compound & space group & theory & remark & top zone-centre optical mode [cm-1] \\
\hline
orthorhombic CoMg$_{3}$O$_{4}$ & Cmmm & PBEsol & without LO-TO splitting & 559 \\